{"formula": "SiO2(101) (α-cristobalite, single SiOH: 4.9 nm⁻²)", "case": "O atom (in BrHOSb; bonded to H and Sb; accepting an H bond from O, donating an H bond to O) of the adsorbed product of the step O-SbBr2* + H2O → O-SbBr(OH)* + HBr (earlier: SbBr3 binds at O-H and loses Br as HBr), surface coverage 0.61 nm⁻²", "xc": "r2SCAN on r2SCAN+rVV10 geometries", "remark": "the product may have lower forms; less sure, as electrons probably drifted into a level that the hole pulls down", "Bader charge of O (with the core hole, counting its charge) [e]": -0.79, "adsorbate's gain of Bader electrons with the core hole (which overstates the charge transfer)": 0.17}
{"formula": "an extra Mo atom in amorphous ZrO2", "case": "mean over cells' lowest sites", "xc": "PBEsol on r2SCAN geometries", "remark": "not checked against measurements; a learned potential made the glass; an electronic state is unsure; this method may prefer other sites; charge or spin leaves the guest in some cells", "transition level above valence band (+2/0) [eV]": 2.64}
{"formula": "bare Cu(111)", "case": "O atom (bonded to C and Ge, and to Cu of the surface; O-C 1.42 Å, O-Ge 2.03 Å, O-surface Cu 1.99 Å; one of 2 alike) of intact adsorbed Ge(OMe)4, coverage 1.14 per nm²", "xc": "PBEsol ΔSCF on r2SCAN+rVV10 geometries", "remark": "its lab check passed, but had no case like this; at best metastable, as a reacted form is lower", "core-level O 1s binding energy (from the Fermi level, calibrated to one measured line) [eV]": 530.51}
{"formula": "beta-Ga2O3", "sg": "C2/m", "case": "Be_Ga–Si_Ga center, q = 0, 4-fold coordinated Ga site, host Ga–O bond lengths 1.84–1.87 Å", "xc": "r2SCAN", "Bader charge of O (one atom 0.9 Å from the defect's centre) [e]": -1.57, "Bader charge of O (one atom 2.2 Å from the defect's centre) [e]": -1.42, "Bader charge of O (mean over 2 atoms 2.3 Å from the defect's centre, the lower in value of 2 sorts there) [e]": -1.50, "Bader charge of O (one atom 2.3 Å from the defect's centre, the higher in value of 2 sorts there) [e]": -1.40, "Bader charge of Ga (one atom 2.8 Å from the defect's centre) [e]": 1.99, "Bader charge of Ga (one atom 2.9 Å from the defect's centre) [e]": 1.99}
{"formula": "zinc-blende CdTe", "case": "V_Te–V_Te center, charge 0, atom: Cd with 3 Te at 2.77 Å, 3.4 Å from the defect", "xc": "r2SCAN", "Bader charge of Cd (ground state) [e]": 0.57, "change in the Bader charge of Cd (from the perfect crystal) [e]": -0.03}
{"formula": "single CH4 molecule on a free-standing h-BN monolayer containing a ten-atom hole of two fused rings, with one H on each of its 8 rim atoms", "case": "the relaxed defect's two sides differ, and one is called the upper, in its physisorption well on the upper side on the way in", "xc": "r2SCAN+rVV10", "largest displacement of an atom of the sheet [Å]": 0.66, "net spin moment [μB]": 0.00}
{"formula": "Mg occupying the Al site at the (211) twin boundary in θ-CuAl2", "case": "GB solute coverage = 1.36 atoms nm⁻²", "xc": "r2SCAN + Landauer transport", "remark": "this method missed its lab check on pure metals' clean boundaries; may include another fault beside the boundary; may not be converged", "specific resistance added to the clean boundary's [fΩ m²]": 0.055, "specific resistance [fΩ m²]": 0.969, "mean electron reflection probability [%]": 48.0, "Landauer conductance per area [×10¹⁵ S/m²]": 0.4951}
{"formula": "ferroelectric orthorhombic (Pca2_1) Hf0.5Zr0.5O2 with 3.12% uncompensated oxygen vacancies (per O site)", "case": "uniform cation-plane-crossing switching path through Pbcm (oxygen crosses), (001) film, ε_biax = -2%, one quasirandom Hf16Zr16O62 cell", "xc": "r2SCAN+rVV10", "volume per cation site (at the transition state) [Å³]": 31.97, "computed band gap (at the transition state) [eV]": 2.08}
{"formula": "clean GaN (10-10) facet", "case": "reaction N2H4(g) → N2H3* + H* (dissociative adsorption; N2H3 goes to the Ga atom and H to the N atom) at two top atoms that face each other across a trough (bare Ga and bare N), periodic surface cell, 1.32 nm²", "xc": "RPBE//r2SCAN+rVV10", "remark": "r2SCAN+rVV10 missed its lab check on barriers", "activation barrier (from the adsorbed state) [eV]": 0.13, "transition-state energy (relative to the separated reactants) [eV]": -1.09, "reverse barrier [eV]": 0.58}
{"formula": "rhombohedral Bi2Te3", "case": "Mn_Bi", "xc": "r2SCAN+rVV10 with HSE06 band edges", "remark": "spin-orbit coupling matters here, and is left out; less sure for a partly filled d or f shell; this method missed its lab check", "transition level above valence band (0/-1) [eV]": 0.07, "transition level below conduction band (0/-1) [eV]": 0.78}
{"formula": "amorphous Ga-Zn oxide (Ga:Zn = 5:1)", "case": "O atom (bonded to 2 Ga and 1 Zn; 2.63 Å from the defect) at an O vacancy (charge 0; the missing O was bonded to 2 Ga and 1 Zn; nearest metals Ga at 1.4 Å, Ga at 1.6 Å, Zn at 2.3 Å, Ga at 2.8 Å and Ga at 3.2 Å)", "xc": "HSE06 on r2SCAN geometries", "remark": "such values missed their lab check; a learned potential made the glass", "quadrupole coupling C_Q of ¹⁷O [MHz]": 6.02}
{"formula": "adsorbate-free Ir(111)", "case": "N atom (in C4H12N2Ti; bonded to 2 C and Ti, and to Ir of the surface) of the adsorbed product of the step Ti(NMe2)3* → Ti(NMe2)2* + NMe2* (earlier: Ti(NMe2)4 dissociates at its bond to NMe2), surface coverage 0.98 nm⁻²", "xc": "PBEsol ΔSCF on r2SCAN+rVV10 geometries", "remark": "its lab check passed, but had no case like this; the product may have lower forms", "core-level N 1s binding energy (from the Fermi level, calibrated to one measured line) [eV]": 398.68}